Calculated properties

formula & space group & case & measured & functional & remark & formation energy [eV per atom] \\
\hline
BaSrZr2O6 & Fm-3m & - & - & DFT (PBE) & doubtful: it includes the strain energy of another functional's geometry & -3.39 \\
In2AlAs3 & Pm & - & - & PBE+D3 & doubtful: it includes the strain energy of another functional's geometry & -0.31 \\
orthorhombic tantalum titanium silicide TaTiSi$_4$ & F222 & - & - & DFT (PBE) & doubtful: it includes the strain energy of another functional's geometry & -0.53 \\
monoclinic tin lead germanide SnPbGe$_2$ & Pm & - & - & PET-MAD-S 1.6 (machine-learned potential) & - & 0.15 \\
Bi$_2$BrCl$_5$ & - & 2D form & - & PBE+D3(BJ) & doubtful: it includes the strain energy of another functional's geometry & -1.03 \\
tetragonal SrHBr & P4/nmm & - & - & DFT (PBEsol) & - & -1.52 \\
Sn7PbS2Se2Te4 & P1 & - & - & MACE-MPA-0 (machine-learned potential) & - & -0.37 \\
GaScN2 & R3m & - & - & DFT (PBEsol) & - & -1.09 \\
rhombohedral cadmium zinc oxide CdZn$_2$O$_3$ & R3 & - & - & r2SCAN meta-GGA & - & -1.47 \\
CoNiAl2 & Cmcm & - & - & MACE-MPA-0 (machine-learned potential) & - & -0.62 \\
cubic SnZrPbBaO$_6$ & F-43m & - & - & r2SCAN meta-GGA & doubtful: it includes the strain energy of another functional's geometry & -2.59 \\
anti-K2NiF4-type Bi$_2$Ca$_4$O & - & - & - & r2SCAN meta-GGA & - & -1.74 \\
In2GaAs3 & P3m1 & - & - & DFT (PBEsol) & - & -0.21 \\
Sn3ZnO4 & I4mm & sheet, 1 layer & - & PBE+D3(BJ) & - & -1.16 \\
TiSi & Cmmm & - & TiSi (orthorhombic, Pnma): formation enthalpy -39.2 kcal/mol & WC & doubtful: it includes the strain energy of another functional's geometry & -0.59 \\
rhombohedral GaIn$_4$As$_2$Sb$_3$ & R3m & - & - & revPBE+D3(BJ) & doubtful: it includes the strain energy of another functional's geometry & -0.02 \\